Computed values

clean monoclinic HfO2(001) slab, surface Hf atom (bonded to 4 O, and to C of the adsorbate; 0.8 Å below the adsorbate-free surface's top heavy atom) beside reacted AlEt3 (split into C4H10Al (on Hf and O) and C2H5 (on Hf)), adsorption density 0.95 nm⁻² by r2SCAN on r2SCAN+rVV10 geometries (remark: the surface is metastable, as it has a lower form; other products may be lower) => Bader charge of Hf (ground state) 2.49 e, Bader charge of Hf (with the core hole, counting its charge) 2.58 e